Simulation summary

BaPbHf2O6 (space group Amm2)
functional: rSCAN
hole conductivity effective mass (directional harmonic mean): 1.630 m₀

MgNa2SnSe4 (space group C2/m)
functional: GGA-PBE
hole conductivity effective mass (directional harmonic mean): 0.716 m₀

B1 RbBr, -1.5% equibiaxial strain in (110)
functional: DFT-LDA
hole conductivity effective mass (directional harmonic mean): 1.151 m₀
energy relative to the unstrained structure: 1.657 meV atom⁻¹
half-trace of the in-plane stress tensor (compression negative): -0.487 GPa

Ga3PAs2 (space group Cc), (010)-plane biaxial strain: +2.25%, cell clamped out of plane
functional: GGA-PBEsol
hole conductivity effective mass (directional harmonic mean): 0.083 m₀
energy relative to the unstrained structure: 11.44 meV atom⁻¹
half-trace of the in-plane stress tensor (compression negative): 3.731 GPa

trirutile ZnTa2O6
functional: r²SCAN
hole conductivity effective mass (directional harmonic mean): 1.860 m₀

ZnPb2O3, two-dimensional structure
functional: DFT-LDA
remark: doubtful
hole conductivity effective mass (directional harmonic mean): 0.768 m₀

Zn5S3Se2 (space group R3m), -1.2% uniaxial deformation along [1-100]
functional: DFT-LDA
hole conductivity effective mass (directional harmonic mean): 0.343 m₀
energy relative to the unstrained structure: 0.910 meV atom⁻¹
tension-positive uniaxial stress: -1.089 GPa

MgSnZn2O4 (space group C2/m)
functional: PBE+D3(BJ)
remark: doubtful
hole conductivity effective mass (directional harmonic mean): 1.130 m₀

Ge4Se3Te (space group Pm)
functional: DFT-LDA
hole conductivity effective mass (directional harmonic mean): 0.344 m₀

MgSiN2 (space group R3m), +3% equibiaxial strain in (0001)
functional: rSCAN
remark: doubtful
hole conductivity effective mass (directional harmonic mean): 0.948 m₀

InGaO3 (space group Cm), +1% uniaxial deformation along [010]
functional: GGA-PBEsol
hole conductivity effective mass (directional harmonic mean): 1.911 m₀
energy relative to the unstrained structure: 0.777 meV atom⁻¹
tension-positive uniaxial stress: 2.090 GPa

BSbO4 (space group I-4)
functional: WC
remark: doubtful
hole conductivity effective mass (directional harmonic mean): 2.974 m₀

NaCaBr3 (space group Pm-3m)
functional: DFT-LDA
hole conductivity effective mass (directional harmonic mean): 1.383 m₀

YScGaN3 (space group Imm2), +1.5% biaxial strain in the (001) plane
functional: GGA-PBEsol
hole conductivity effective mass (directional harmonic mean): 0.468 m₀
energy relative to the unstrained structure: 6.401 meV atom⁻¹
half-trace of the in-plane stress tensor (compression negative): 5.848 GPa

ZnCl2 (space group R-3m)
functional: PBE+D3(BJ)
remark: doubtful
hole conductivity effective mass (directional harmonic mean): 1.776 m₀

Si3GeO8 (space group Pmmm), +1% uniaxial deformation along [100]
functional: r²SCAN
hole conductivity effective mass (directional harmonic mean): 1.253 m₀
energy relative to the unstrained structure: 1.376 meV atom⁻¹
tension-positive uniaxial stress: 5.733 GPa

cubic Pb2ScTaO6
functional: GGA-PBE
remark: doubtful
hole conductivity effective mass (directional harmonic mean): 0.768 m₀

In2Ga2SSe3 (space group P3m1), +2.4% biaxial strain in the (0001) plane, other dimensions held
functional: PBE+D3(BJ)
hole conductivity effective mass (directional harmonic mean): 0.331 m₀
energy relative to the unstrained structure: 8.261 meV atom⁻¹
half-trace of the in-plane stress tensor (compression negative): 2.105 GPa

Ga2AlBAs4 (space group Pm), -1.5% uniaxial deformation along [100]
functional: MS2
hole conductivity effective mass (directional harmonic mean): 0.179 m₀

Ba2ScNbO6 (space group Pmm2), -1.2% equibiaxial strain in (010)
functional: GGA-PBEsol
remark: doubtful
hole conductivity effective mass (directional harmonic mean): 1.561 m₀

GeTiO3 (space group Pm-3m)
functional: GGA-PBE
remark: doubtful
hole conductivity effective mass (directional harmonic mean): 1.489 m₀

CdHgZn3S5 (space group R3m), -0.8% equibiaxial strain in (0001)
functional: WC
hole conductivity effective mass (directional harmonic mean): 0.358 m₀
energy relative to the unstrained structure: 0.953 meV atom⁻¹
half-trace of the in-plane stress tensor (compression negative): -0.947 GPa

ScAlO3 (space group R3c)
functional: GGA-PBE
hole conductivity effective mass (directional harmonic mean): 1.103 m₀

YLu2ScO6 (space group R3), -1% equibiaxial strain in (11-20)
functional: r²SCAN
remark: doubtful
hole conductivity effective mass (directional harmonic mean): 1.251 m₀